{"formula": "SiO2/Si0.75Ge0.25(110) strained to Si", "case": "O atom (bonded to 2 Si at 1.61 to 1.68 Å with an angle of 140°; 3.3 Å from the defect's centre; 0.8 Å into the amorphous SiO2 from the interface) at a Si dangling bond (backed by three Si, a centre of the Pb family) (charge -1; 0.5 Å into the Si0.75Ge0.25 from the interface) in a stack", "xc": "PBEsol ΔSCF on HSE06 geometries", "remark": "atoms' shifts narrowly missed their lab check; one small model of the interface", "E_B − ⟨E_B⟩ for O 1s (average taken inside the amorphous SiO2 without the defect) [eV]": -1.39, "ΔE_init(O 1s) relative to the mean binding energy inside defect-free a-SiO2 [eV]": -0.36, "final-state contribution to the O 1s core-level shift relative to the mean line inside defect-free amorphous SiO2 [eV]": -1.03}
{"formula": "monoclinic HfO2(001) slab confined between the (001) faces of two Ti3AlC electrodes", "case": "O atom (bonded to 2 Hf at 2.01 to 2.02 Å and 1 Ti at 2.13 Å; 2.9 Å from the defect's centre; 2.1 Å into the monoclinic HfO2(001) from the electrode's outer plane) at interstitial C (0.5 Å outside the electrode's outer plane) in a stack", "xc": "PBEsol ΔSCF on r2SCAN geometries", "remark": "atoms' shifts narrowly missed their lab check; one small model of the interface; the stack's own moments are left out; the shift's zero is unsure by a few tenths of an eV", "O 1s core-level binding-energy shift ΔE_B from the mean peak position 3 to 5.5 Å from the metal in monoclinic HfO2(001) with the defect absent [eV]": -0.87, "initial-state O 1s binding-energy shift with respect to the mean peak position 3–5.5 Å from the metal in monoclinic HfO2(001) without the defect [eV]": -0.50, "final-state binding-energy shift ΔE_final of O 1s w.r.t. the site average in pristine m-HfO2(001) at a distance of 3 to 5.5 Å from the metal [eV]": -0.37}
{"formula": "metal-insulator-metal stack (amorphous HfO2, W(110) electrodes, O excess of 6.2 atoms/nm²)", "case": "O atom (bonded to 2 Hf at 2.10 to 2.25 Å and 2 W at 2.14 to 2.28 Å; 2.9 Å from the defect's centre; 1.7 Å into the amorphous HfO2 from the electrode's outer plane) at interstitial H (1.2 Å outside the electrode's outer plane) in a stack", "xc": "PBEsol ΔSCF on r2SCAN geometries", "remark": "atoms' shifts narrowly missed their lab check; one small model of the interface; the stack has a lower, rebuilt form; the shift's zero is unsure by a few tenths of an eV", "O 1s binding energy shift with respect to the average in defect-free amorphous HfO2 at 3–5.5 Å from the metal [eV]": -0.11, "O 1s binding energy shift due to initial-state effects, taking as reference the mean line 3 to 5.5 Å from the metal in the defect-free amorphous HfO2 layer [eV]": 0.50, "O 1s core-level shift due to final-state effects, taking as reference the mean line 3 to 5.5 Å from the metal in the defect-free amorphous HfO2 layer [eV]": -0.61}
{"formula": "(0001) face of hexagonal-phase La2O3 after hydroxylation, with OH at an areal density of 10.0 nm⁻²", "case": "surface O atom (bonded to H and 2 La; accepting an H bond from O; level with the adsorbate-free surface's top heavy atom) beside the adsorbed product of the step O-H* + O-AlEt2* → (O)2AlEt* + C2H6 (earlier: AlEt3 monomer binds at O-H and loses Et as C2H6), adsorption density 0.83 nm⁻²", "xc": "HSE06 ΔSCF on r2SCAN+rVV10 geometries", "remark": "its lab check passed, but had no case like this; one of several forms of this termination; the surface is metastable, as it has a lower form; the substrate's O line converged slowly; the product may have lower forms; a little less sure, as it converged slowly", "O 1s CLS relative to the substrate component [eV]": 2.20}
{"formula": "amorphous In-Ga oxide (In:Ga = 3:1)", "case": "O atom (neighbours Ga at 1.85 Å (which has 5 O), In at 2.11 Å (6 O), In at 2.21 Å (7 O), In at 2.26 Å (5 O)), defect-free, quenched sample 8", "xc": "r2SCAN ΔSCF", "remark": "not checked against measurements; a learned potential made the glass", "O 1s core-level binding energy shift relative to the O average in the defect-free film [eV]": 0.27}
{"formula": "a-Al2O3 on a-In3GaZn2O8", "case": "O atom (bonded to 3 Al at 1.79 to 1.85 Å; 2.6 Å from the defect's centre; 3.0 Å into the amorphous Al2O3 from the interface) at an O vacancy (charge +2; 2.1 Å into the amorphous Al2O3 from the interface) in a stack", "xc": "HSE06 ΔSCF", "remark": "atoms' shifts narrowly missed their lab check; one small model of the interface; includes a wider rearrangement of the stack; atoms move off their sites", "E_B − ⟨E_B⟩ for O 1s (average taken inside the amorphous Al2O3 without the defect) [eV]": 0.77}
{"formula": "bare (0001) surface of α-Al2O3", "case": "O atom (bonded to C, and to Al of the surface) of intact adsorbed HCHO, adsorption density 0.73 nm⁻²", "xc": "r2SCAN ΔSCF on r2SCAN+rVV10 geometries", "remark": "not checked against measurements", "ΔBE(O 1s) vs. O bonded to C in HCHO(g) [eV]": -3.28, "O 1s binding-energy shift excluding final-state relaxation, relative to O bound to C in gaseous HCHO [eV]": -1.70, "final-state relaxation contribution to the O 1s chemical shift from oxygen bonded to carbon in the free HCHO molecule [eV]": -1.58}
{"formula": "a-Ga-Zn-O (cation ratio Ga:Zn = 2:1)", "case": "O atom (neighbours Ga at 1.83 Å (which has 4 O), Ga at 1.88 Å (4 O), Ga at 1.94 Å (3 O); 3.88 Å from the defect) at an O vacancy holding one H (charge -1; as H on metal; the missing O was bonded to 2 Ga and 2 Zn; nearest metals Ga at 1.6 Å, Ga at 2.1 Å, Zn at 2.4 Å, Zn at 3.3 Å and Zn at 3.4 Å)", "xc": "HSE06 ΔSCF on r2SCAN geometries", "remark": "not checked against measurements; a learned potential made the glass; metals trap two of the electrons; includes a lasting rearrangement of the glass; without the cell's charged background, about 0.2 eV higher per unit of positive charge", "O 1s core-level binding energy shift relative to the O average in the defect-free film [eV]": -0.15}
{"formula": "amorphous In-Ga-Zn-O (In:Ga:Zn = 10:1:1)", "case": "O atom (neighbours Zn at 2.12 Å (which has 4 O), In at 2.15 Å (5 O), In at 2.15 Å (6 O), In at 2.18 Å (5 O)), sample 7, generated by quenching, no defect introduced", "xc": "r2SCAN ΔSCF", "remark": "not checked against measurements; a learned potential made the glass", "O 1s core-level binding energy shift relative to the O average in the defect-free film [eV]": 0.31}
{"formula": "amorphous In-Ga-Zn-O (In:Ga:Zn = 3:2:1)", "case": "O atom (neighbours Zn at 1.89 Å (which has 4 O), In at 2.02 Å (4 O), In at 2.11 Å (5 O); 3.56 Å from the defect) at an O vacancy holding one H (charge +1; as H on metal; the missing O was bonded to 1 In, 2 Ga and 1 Zn; nearest metals Ga at 1.8 Å, In at 2.0 Å, Ga at 2.6 Å, Zn at 3.1 Å and Ga at 3.2 Å)", "xc": "r2SCAN ΔSCF", "remark": "not checked against measurements; a learned potential made the glass; without the cell's charged background, about 0.2 eV higher per unit of positive charge", "O 1s core-level binding energy shift relative to the O average in the defect-free film [eV]": 0.07}
{"formula": "a-SiO2 on a-InGaZnO4", "case": "O atom (bonded to 1 Ga at 1.97 Å and 2 In at 2.10 to 2.11 Å; 2.4 Å from the defect's centre; 1.4 Å into the amorphous InGaZnO4 from the interface) at an O vacancy (charge +2; 2.2 Å into the amorphous InGaZnO4 from the interface) in a stack", "xc": "r2SCAN ΔSCF on HSE06 geometries", "remark": "atoms' shifts narrowly missed their lab check; one small model of the interface; includes a wider rearrangement of the stack; an unsure alignment; the defect has rebonded away from its first site", "O 1s binding energy shift with respect to the same atom without the defect [eV]": 0.51}
{"formula": "rutile germanium(IV) oxide", "sg": "#136", "case": "complex of a Si substitutional on Ge and a Si substitutional on Ge, charge 0, atom: O with 2 Si at 1.81 to 1.88 Å and 1 Ge at 1.90 Å, 1.8 Å from the defect", "xc": "PBEsol ΔSCF on r2SCAN geometries", "remark": "such values missed their lab check", "O 1s core-level binding energy shift from the defect-free crystal [eV]": 0.05}
{"formula": "amorphous In-Zn oxide (In:Zn = 1:1)", "case": "O atom (neighbours In at 2.03 Å (which has 5 O), In at 2.07 Å (6 O), In at 2.14 Å (6 O); 3.11 Å from the defect) at an O vacancy with one H 4.2 Å away (charge +1; as H on metal; the missing O was bonded to 3 In and 1 Zn; the metals nearest to the vacant site are In at 2.0 Å, In at 2.3 Å, In at 2.5 Å, Zn at 2.6 Å and Zn at 2.6 Å)", "xc": "HSE06 ΔSCF on r2SCAN geometries", "remark": "not checked against measurements; a learned potential made the glass; without the cell's charged background, about 0.2 eV higher per unit of positive charge", "O 1s core-level binding energy shift relative to the O average in the defect-free film [eV]": -0.28}
{"formula": "bare Cu(100) surface", "case": "O atom (in C6H5CoO; bonded to C, and to Cu of the surface) of the adsorbed product of the step CoCp(CO)2 → Co(C5H5)(CO)* + CO*, adsorption density 0.99 nm⁻²", "xc": "r2SCAN ΔSCF on r2SCAN+rVV10 geometries", "remark": "not checked against measurements; the product may have lower forms", "E_B(O 1s) plus adsorbate-free surface work function, minus E_B of O bonded to C in gaseous CoCp(CO)2 [eV]": -2.98, "initial-state part of the O 1s shift (relative to O bonded to C in gaseous CoCp(CO)2, after adding the adsorbate-free surface's work function) [eV]": 0.05, "final-state (screening) part of the O 1s shift (relative to O bonded to C in gaseous CoCp(CO)2, after adding the adsorbate-free surface's work function) [eV]": -3.03}
{"formula": "amorphous Al2O3 on amorphous InGaZn4O7", "case": "O atom (bonded to 1 S at 1.59 Å and 2 Al at 1.83 to 2.13 Å; bonded to the added S; 1.7 Å into the amorphous Al2O3 from the interface) at an O vacancy with added S (charge +6; 0.9 Å into the amorphous Al2O3 from the interface) in a stack", "xc": "r2SCAN ΔSCF on HSE06 geometries", "remark": "atoms' shifts narrowly missed their lab check; one small model of the interface; includes a wider rearrangement of the stack; an unsure alignment; atoms move off their sites; the passivant doesn't stay bonded at the defect", "E_B − ⟨E_B⟩ for O 1s (average taken inside the amorphous Al2O3 without the defect) [eV]": 3.01}
{"formula": "amorphous Ga2O3", "case": "O atom (neighbours Ga at 1.85 Å (which has 5 O), Ga at 1.90 Å (5 O), Ga at 1.94 Å (4 O); 2.62 Å from the defect) at interstitial H (charge -1; as H on metal; nearest metals Ga at 1.7 Å, Ga at 1.8 Å, Ga at 2.6 Å, Ga at 2.9 Å and Ga at 3.2 Å)", "xc": "r2SCAN ΔSCF", "remark": "not checked against measurements; a learned potential made the glass; usually not the lowest form at this charge; without the cell's charged background, about 0.2 eV higher per unit of positive charge", "O 1s core-level binding energy shift relative to the O average in the defect-free film [eV]": -0.69}
{"formula": "tetragonal strontium titanium trioxide", "case": "Pt substitutional on Ti, charge 0, atom: O with 1 Ti at 1.94 Å, 1 Pt at 1.99 Å and 4 Sr at 2.66 to 2.89 Å, 2.0 Å from the defect", "xc": "HSE06 ΔSCF on r2SCAN geometries", "remark": "such values missed their lab check", "O 1s core-level shift relative to the same site in the perfect crystal [eV]": 0.47, "ΔE_B(O 1s) relative to the perfect-crystal O site average [eV]": 0.47}
{"formula": "a-Ga-Zn-O (cation ratio Ga:Zn = 1:5)", "case": "O atom (neighbours Ga at 1.89 Å (which has 4 O), Zn at 2.00 Å (4 O), Zn at 2.03 Å (4 O), Zn at 2.11 Å (5 O)), sample 3, generated by quenching, no defect introduced", "xc": "r2SCAN ΔSCF", "remark": "not checked against measurements; a learned potential made the glass", "O 1s core-level binding energy shift relative to the O average in the defect-free film [eV]": 0.58}
{"formula": "a-ZrO2 on a-Al2O3", "case": "O atom (bonded to 3 Zr at 2.00 to 2.14 Å; 2.8 Å from the defect's centre; 4.2 Å into the amorphous ZrO2 from the interface) at an O vacancy (charge 0; 5.6 Å into the amorphous ZrO2 from the interface) in a stack", "xc": "HSE06 ΔSCF", "remark": "atoms' shifts narrowly missed their lab check; one small model of the interface", "O 1s binding energy shift with respect to the same atom without the defect [eV]": -0.11}
{"formula": "α-cristobalite SiO2(101) with 4.9 single silanols per nm²", "case": "O atom (in C6H18N3O3Zr; bonded to H and O; donating an H bond to O) of the adsorbed product of the step O-Zr(NMe2)3* + O3 → O-Zr(NMe2)2(NMeCH2-OOOH)* (earlier: Zr(NMe2)4 binds at O-H and loses NMe2 as HNMe2), coverage 0.61 per nm²", "xc": "HSE06 ΔSCF on r2SCAN+rVV10 geometries", "remark": "not checked against measurements; the product may have lower forms; less sure, as electrons probably drifted into a level that the hole pulls down", "O 1s binding energy minus that of O bonded to O in gaseous O3 [eV]": -2.27}
{"formula": "a-HfO2 on a-InGaZn4O7", "case": "O atom (bonded to 1 Ga at 1.89 Å, 2 Zn at 2.00 to 2.02 Å and 1 Hf at 2.32 Å; 2.8 Å from the defect's centre; 0.6 Å into the amorphous InGaZn4O7 from the interface) at an O vacancy with 2 N in place of 2 O beside it (charge 0; 1.1 Å into the amorphous InGaZn4O7 from the interface) in a stack", "xc": "PBEsol ΔSCF on HSE06 geometries", "remark": "atoms' shifts narrowly missed their lab check; one small model of the interface; includes a wider rearrangement of the stack", "O 1s binding energy shift with respect to the same atom without the defect [eV]": -0.78, "O 1s initial-state shift referenced to the same atom without the defect [eV]": -0.64, "final-state relaxation contribution to the O 1s BE shift vs. the same atom with no defect [eV]": -0.14}
{"formula": "amorphous In-Ga-Zn-O (In:Ga:Zn = 1:4:1)", "case": "O atom (neighbours Ga at 1.91 Å (which has 5 O), In at 2.06 Å (5 O), In at 2.15 Å (5 O); 3.54 Å from the defect) at an O vacancy (charge 0; the missing O was bonded to 1 In, 2 Ga and 1 Zn; nearest metals Ga at 1.5 Å, Zn at 1.8 Å, In at 2.3 Å, Ga at 2.8 Å and Zn at 3.1 Å)", "xc": "LAK ΔSCF on r2SCAN geometries", "remark": "not checked against measurements; a learned potential made the glass", "O 1s core-level binding energy shift relative to the O average in the defect-free film [eV]": -1.24}
{"formula": "bare bixbyite In2O3(111)", "case": "O atom (bonded to O and In of the surface) of adsorbed atomic O, coverage 0.56 per nm²", "xc": "HSE06 ΔSCF on r2SCAN+rVV10 geometries", "remark": "not checked against measurements; a bond of the surface opens", "shift in O 1s core ionisation energy relative to oxygen attached to 2 H in H2O gas [eV]": -4.22}
{"formula": "bare Mo(110) surface", "case": "O atom (bonded to C, and to Mo of the surface) of intact adsorbed Cr(CO)6, adsorption density 0.89 nm⁻²", "xc": "RPBE ΔSCF on r2SCAN+rVV10 geometries", "remark": "not checked against measurements", "ΔBE(O 1s) vs. O bonded to C in Cr(CO)6(g) (adsorbate-free surface work function Φ added) [eV]": -4.65}
{"formula": "SiO2/4H-SiC(1-100)", "case": "O atom (bonded to 1 H at 1.00 Å and 1 Si at 1.61 Å with an angle of 112°; bonded to the added H; 2.0 Å into the amorphous SiO2 from the interface) at interstitial H (charge -1; 1.2 Å into the amorphous SiO2 from the interface) in a stack", "xc": "HSE06 ΔSCF", "remark": "atoms' shifts narrowly missed their lab check; one small model of the interface; its carriers may lie in a trap of the stack's own; the H stays a proton, with its electrons on the stack's own atoms", "O 1s binding energy shift with respect to the same atom without the defect [eV]": -1.67}